{"formula": "Mo3STe7Ti", "sg": "Pm", "case": "neutral Te vacancy defect (site 7 of 7), relative to the pure elements, supercell of 24 atoms", "xc": "DFT (LDA)", "remark": "doubtful: it includes the strain energy of another functional's geometry", "defect formation energy [eV]": 3.17}